Calculated properties

Within SCAN, MgSn<sub>2</sub>O<sub>3</sub> (magnesium tin oxide) (C2/m, no. 12) is found to have a strong-absorption onset (α = 10 μm⁻¹) of 2.618 eV, a spectral reflectance at 589 nm of 20.20 %, an index of refraction n for 589 nm light of 2.632, a 589 nm extinction coefficient of 0.001, an index of refraction n for 193 nm light of 1.637 and a 193 nm extinction coefficient of 1.241.
the Li-Ti-Ir-Sn compound LiTiIrSn (F-43m, no. 216) was studied in GGA-PBEsol, where its strong-absorption onset (α = 10 μm⁻¹) equals 1.528 eV, its spectral reflectance at 589 nm equals 59.09 %, its index of refraction n for 589 nm light equals 5.349, its 589 nm extinction coefficient equals 3.464, its index of refraction n for 193 nm light equals 1.781 and its 193 nm extinction coefficient equals 2.234.
Within HSE, Mg<sub>2</sub>AgGaSe<sub>3</sub>S (Cm, no. 8) is found to have a strong-absorption onset (α = 10 μm⁻¹) of 3.769 eV, a spectral reflectance at 589 nm of 16.30 %, an index of refraction n for 589 nm light of 2.354, a 589 nm extinction coefficient of 0.000, an index of refraction n for 193 nm light of 2.709 and a 193 nm extinction coefficient of 1.360.
Within r²SCAN, Rb<sub>10</sub>CuAuO<sub>4</sub>Te<sub>2</sub> (I4/mmm, no. 139) is found to have a strong-absorption onset (α = 10 μm⁻¹) of 2.836 eV, a spectral reflectance at 589 nm of 11.63 %, an index of refraction n for 589 nm light of 2.034, a 589 nm extinction coefficient of 0.039, an index of refraction n for 193 nm light of 1.412 and a 193 nm extinction coefficient of 1.119.
Within HSE, B4As3P (P-43m) is found to have a strong-absorption onset (α = 10 μm⁻¹) of 4.223 eV, a spectral reflectance at 589 nm of 24.71 %, an index of refraction n for 589 nm light of 2.977, a 589 nm extinction coefficient of 0.003, an index of refraction n for 193 nm light of 5.158 and a 193 nm extinction coefficient of 2.136.
Within r²SCAN, BaGeN<sub>2</sub> (I-42d, no. 122) is found to have a strong-absorption onset (α = 10 μm⁻¹) of 3.624 eV, a spectral reflectance at 589 nm of 19.25 %, an index of refraction n for 589 nm light of 2.564, a 589 nm extinction coefficient of 0.000, an index of refraction n for 193 nm light of 2.341 and a 193 nm extinction coefficient of 1.392.
ZnCd4Se4S (I-4) was studied in GGA-PBEsol, where its strong-absorption onset (α = 10 μm⁻¹) equals 2.411 eV, its spectral reflectance at 589 nm equals 24.53 %, its index of refraction n for 589 nm light equals 2.913, its 589 nm extinction coefficient equals 0.357, its index of refraction n for 193 nm light equals 1.978 and its 193 nm extinction coefficient equals 1.594.
Within r²SCAN, SnPb<sub>5</sub>S<sub>3</sub>Se<sub>3</sub> (Cm, no. 8) is found to have a strong-absorption onset (α = 10 μm⁻¹) of 1.619 eV, a spectral reflectance at 589 nm of 46.67 %, an index of refraction n for 589 nm light of 4.997, a 589 nm extinction coefficient of 1.232, an index of refraction n for 193 nm light of 0.878 and a 193 nm extinction coefficient of 1.572.
Within HSE, Cs<sub>2</sub>RbNa<sub>15</sub>As<sub>6</sub> (cesium rubidium sodium arsenide) (P31m, no. 157) is found to have a strong-absorption onset (α = 10 μm⁻¹) of 1.836 eV, a spectral reflectance at 589 nm of 28.47 %, an index of refraction n for 589 nm light of 3.089, a 589 nm extinction coefficient of 0.744, an index of refraction n for 193 nm light of 0.819 and a 193 nm extinction coefficient of 1.392.
monoclinic TiZn2Cu4GeS8 (Pm) was studied in HSE, where its strong-absorption onset (α = 10 μm⁻¹) equals 2.614 eV, its spectral reflectance at 589 nm equals 23.81 %, its index of refraction n for 589 nm light equals 2.906, its 589 nm extinction coefficient equals 0.007, its index of refraction n for 193 nm light equals 2.352 and its 193 nm extinction coefficient equals 1.327.
Within r²SCAN, CaFeTaO<sub>5</sub> (calcium iron tantalum oxide) (C2/c, no. 15) is found to have a strong-absorption onset (α = 10 μm⁻¹) of 3.389 eV, a spectral reflectance at 589 nm of 15.83 %, an index of refraction n for 589 nm light of 2.321, a 589 nm extinction coefficient of 0.000, an index of refraction n for 193 nm light of 1.912 and a 193 nm extinction coefficient of 1.149.
zinc telluride (C222, no. 21) was studied in EV93, where its strong-absorption onset (α = 10 μm⁻¹) equals 2.307 eV, its spectral reflectance at 589 nm equals 38.58 %, its index of refraction n for 589 nm light equals 4.264, its 589 nm extinction coefficient equals 0.242, its index of refraction n for 193 nm light equals 1.123 and its 193 nm extinction coefficient equals 2.258. In the lab, ZnTe (cubic, F-43m) shows a refractive index of 2.99 (at 633 nm).